{"compound": "LaCu2HgSi", "space_group": "I4mm, no. 107", "system": "constrained to the LaZn2HgSi lattice", "method": "PBEsol", "theoretical bandgap energy [eV]": 0.0}
{"compound": "ordered YNi2Sn0.5Si1.5", "space_group": "Amm2, no. 38", "method": "PBEsol", "remark": "without LO-TO splitting", "maximum zone-center phonon frequency (no LO-TO splitting) [1/cm]": 413}
{"compound": "VN2F4", "space_group": "P-1, no. 2", "method": "rVV10", "remark": "doubtful", "m_h* (harmonic average over directions) [m0]": 7.070}
{"compound": "Y2Fe4Si3Ge", "space_group": "Amm2", "system": "-2.4% biaxial strain in the (001) plane", "method": "PET-OMat-S (machine-learned potential)", "elastic strain energy [meV atom⁻¹]": 10.22, "average of the two in-plane principal stresses (tension taken as positive) [GPa]": -4.279}
{"compound": "Ca2AsF", "space_group": "Pmmn, no. 59", "system": "constrained to the Ca2PF lattice", "method": "r²SCAN", "avg. NN distance r_NN [Å]": 2.613, "average distance from the As site to its 7 nearest neighbors [Å]": 2.950}
{"compound": "SrCuSi", "space_group": "P-6m2, no. 187", "method": "HISS+SOC", "volume per atom [Å^3/atom]": 23}
{"compound": "Zr3S3SeTe2", "space_group": "Cm, no. 8", "system": "ε_biax = +1.5% in the (001) plane", "method": "r2SCAN+D3(BJ)", "minimum optical phonon frequency ω_min at the Γ point (imaginary modes negative) [1/cm]": 44.35}
{"compound": "TiRhCuGa", "space_group": "F-43m, no. 216", "method": "HSE06", "compression modulus [GPa]": 177}
{"compound": "ordered MoS1.75Te0.25", "space_group": "R3m, no. 160", "method": "HSE06", "remark": "doubtful: the run may have ended in a false, metastable or unconverged electronic or spin state", "mean density of states in a window of roughly ±0.4 eV centred on E_F [states/eV per atom]": 0.498}
{"compound": "Sc2TiN2", "space_group": "R-3m, no. 166", "system": "constrained to the Sc2ZrN2 lattice", "method": "MS0", "mean density of states in a window of roughly ±0.2 eV centred on E_F [states/eV per atom]": 0.412}
{"compound": "B3 AgBr", "method": "HSE06", "lattice parameter a [Å]": 6.298, "ρ [g/cc]": 4.994, "avg. NN distance r_NN [Å]": 2.727, "average nearest-neighbor distance around Ag (CN = 4) [Å]": 2.727, "measured": "AgBr (Fm-3m): density 6.47 g/cm³ (single crystal, 293 K)"}
{"compound": "ordered CuIn0.5Al0.5SSe", "space_group": "P1, no. 1", "method": "r2SCAN+SOC", "m_h* (harmonic average over directions) [m0]": 0.528}